formula  space group  case  method  unit cell dimension a [Å]  ⟨dNN⟩ (dopant site, 12-fold coordination) [Å]  change in average atomic volume [%]
Ga3Li  Pm-3m  Zr substituting for Li (Zr_Li), sublattice concentration 1/8  r²SCAN  4.010  2.903  0.537